r²SCAN+rVV10 predicts that Mn2GeBr6 in P-31m has a lowest zone-centre optic mode frequency (negative when imaginary) of 52.31 cm^-1. SevenNet-0 (machine-learned potential) predicts that MgRhCo2C in P4/mmm, #123 has a lowest zone-centre optic mode frequency (negative when imaginary) of 102.8 cm^-1. MACE-MPA-0 (machine-learned potential) predicts that Hf2PdSi2 in C2/m has a lowest zone-centre optic mode frequency (negative when imaginary) of 77.52 cm^-1. SevenNet-0 (machine-learned potential) predicts that Fe5Ga2Si in I4/mmm has a lowest zone-centre optic mode frequency (negative when imaginary) of 103.6 cm^-1. DFT (PBEsol) gives KAgH3 in I4/mmm, #139 a lowest zone-centre optic mode frequency (negative when imaginary) of 82.39 cm^-1. rVV10 gives C14H8Te2 in P2_1/c, #14 a lowest zone-centre optic mode frequency (negative when imaginary) of 21.80 cm^-1. MACE-MPA-0 (machine-learned potential) gives LaAuPb in P63mc (+0.75% shear strain between [1-100] and [0001]) a lowest zone-centre optic mode frequency (negative when imaginary) of 47.82 cm^-1. DFT (LDA) predicts that Li2RhGa in F-43m (+2.4% biaxial strain in the (001) plane) has a lowest zone-centre optic mode frequency (negative when imaginary) of 182.6 cm^-1. As measured, unstrained Li3N (P6/mmm) has a refractive index of 2.12 (at 589 nm, only one index listed). DFT (PBEsol) gives lithium nitride in P6/mmm, #191 (under biaxial strain of -1.2% in the (0001) plane) a lowest zone-centre optic mode frequency (negative when imaginary) of -117.0 cm^-1, a mean high-frequency relative permittivity of 5.986 and a n_avg (long-wavelength limit, mean over directions) of 2.447. MEAM (force field) predicts that Mn3FeCo2 in P4/mmm, #123 has a lowest zone-centre optic mode frequency (negative when imaginary) of 129.7 cm^-1. PET-OMat-S (machine-learned potential) predicts that Pd7PbP2 in I4/mmm, #139 has a lowest zone-centre optic mode frequency (negative when imaginary) of 51.72 cm^-1. DFT (PBEsol) gives NaK5P2 in P3m1, #156 a lowest zone-centre optic mode frequency (negative when imaginary) of 46.50 cm^-1. PET-OMat-S (machine-learned potential) gives WAu4 in R-3m, #166 a lowest zone-centre optic mode frequency (negative when imaginary) of 29.67 cm^-1. EAM (force field) predicts that TiPt7 in P-6m2, #187 has a lowest zone-centre optic mode frequency (negative when imaginary) of 61.66 cm^-1. PET-OMat-S (machine-learned potential) gives Ir3Pd in Pmmn, #59 a lowest zone-centre optic mode frequency (negative when imaginary) of 87.11 cm^-1. SevenNet-l3i5+D3(BJ) (machine-learned potential) gives CBr2OS in P2_1/c, #14 (remark: doubtful: it relaxed to a cell whose proportions differ from the given one's by over 8%) a lowest zone-centre optic mode frequency (negative when imaginary) of 16.72 cm^-1.